Simulation summary

Q: What does DFT-LDA give for TiVW₂N₂ in #20 (remark: doubtful: it includes the strain energy of another functional's geometry)?
A: The configurational energy (Imm2 ordering taken as zero) is -3.089 meV/atom.

Task: estimate the DFT (PBE) result for MgZn₂O₃ in #8.
Answer: configurational energy (Imm2 ordering taken as zero) 0.664 meV/atom

Task: estimate the r2SCAN0 result for GeSc₂Se₂Te₂ in #5 (ordered variant in C2) (remark: doubtful: it includes the strain energy of another functional's geometry).
Answer: configurational energy (Imm2 ordering taken as zero) -10.94 meV/atom

Q: What does r2SCAN meta-GGA give for HfZr₂CN₂ in #15 (remark: doubtful: it includes the strain energy of another functional's geometry)?
A: The configurational energy (Imm2 ordering taken as zero) is -1.696 meV/atom.